Computed values

1. HfN4TiV2 (space group P2/m, No. 10), +1% isotropic strain within the (001) plane: DFT-PBE DOS near E_F (about ±0.2 eV) 0.527 states/eV per atom
2. NaLiTa2O6 (space group R3): DFT-PBE cell volume per atom 11.6 Å3/atom